Simulation summary

Compound; Symmetry; Case; Functional; Remark; Average inverse relaxation time for phonon-defect scattering at 2 THz [ns⁻¹]; Average inverse relaxation time for phonon-defect scattering at 3 THz [ns⁻¹]; Average inverse relaxation time for phonon-defect scattering at 4 THz [ns⁻¹]; Average inverse relaxation time for phonon-defect scattering at 6 THz [ns⁻¹]; Average inverse relaxation time for phonon-defect scattering at 8 THz [ns⁻¹]; Average inverse relaxation time for phonon-defect scattering at 12 THz [ns⁻¹]
wurtzite AlN; P63mc; Mo on Al's site, charge +1, 2 unpaired electrons, no free-carrier scattering, 1e20 defects/cm³; HSE06 (partly with r²SCAN force constants) + T-matrix and Boltzmann transport; "the same calculation in r2SCAN missed its lab check on dopants that give free carriers; the defect's scattering is probably a little low; leaves out scattering by the defect's spin or reorientation"; 3.5; 250; 130; 110; 82; 77
3C-SiC; -; In(Si) defect, charge -1, no free-carrier scattering, 1e20 defects/cm³; PBEsol (partly with r²SCAN force constants) + T-matrix and Boltzmann transport; "the same calculation in r2SCAN missed its lab check on dopants that give free carriers; the defect's scattering is probably a little low; from a small supercell, whose images affect the defect strongly"; 1.3; 18; 450; 88; 72; 75